Ag3VTe4 in P-43m | r²SCAN | NLO coefficient d<sub>powder</sub>: 1.24 pm/V | maximum second-order NLO coefficient d for co-polarized fundamental and SH waves: 1.70 pm/V
NaSiBO4 in P63 | r²SCAN | NLO coefficient d<sub>powder</sub>: 0.07 pm/V | maximum second-order NLO coefficient d for co-polarized fundamental and SH waves: 0.08 pm/V | Miller's rule coefficient Δ: 0.020 pm/V
CuAuAl<sub>2</sub>O<sub>4</sub> (copper gold aluminum oxide) in P-6m2 | r²SCAN | NLO coefficient d<sub>powder</sub>: 0.14 pm/V | maximum second-order NLO coefficient d for co-polarized fundamental and SH waves: 0.20 pm/V | Miller's rule coefficient Δ: 0.001 pm/V
Ca<sub>11</sub>Al<sub>14</sub>O<sub>32</sub> (calcium aluminum oxide) in C2 | r²SCAN | NLO coefficient d<sub>powder</sub>: 0.23 pm/V | maximum second-order NLO coefficient d for co-polarized fundamental and SH waves: 0.38 pm/V
Si<sub>2</sub>ON<sub>2</sub> in Cmc2<sub>1</sub> | r²SCAN | NLO coefficient d<sub>powder</sub>: 0.75 pm/V | maximum second-order NLO coefficient d for co-polarized fundamental and SH waves: 1.05 pm/V | Miller's rule coefficient Δ: 0.069 pm/V
LiReO<sub>2</sub>F<sub>4</sub> in P-42<sub>1</sub>m | r²SCAN | NLO coefficient d<sub>powder</sub>: 0.02 pm/V | maximum second-order NLO coefficient d for co-polarized fundamental and SH waves: 0.03 pm/V
Al<sub>2</sub>TeSe<sub>2</sub> in I4<sub>1</sub>md | r²SCAN | NLO coefficient d<sub>powder</sub>: 1.82 pm/V | maximum second-order NLO coefficient d for co-polarized fundamental and SH waves: 4.41 pm/V | Miller's rule coefficient Δ: 0.020 pm/V
stannite-type Cu<sub>2</sub>ZnSiS<sub>4</sub> | r²SCAN | NLO coefficient d<sub>powder</sub>: 1.44 pm/V | maximum second-order NLO coefficient d for co-polarized fundamental and SH waves: 1.97 pm/V | Miller's rule coefficient Δ: 0.007 pm/V